{"formula": "Zn occupying Ti sites at the (011) twin plane in C54 TiSi₂", "case": "0.88 at./nm² of solute, a < b < c", "xc": "r2SCAN", "remark": "not checked against measurements", "segregation energy from the same sort of site in bulk TiSi2 (negative if bound) (most stable site) [eV]": -0.64}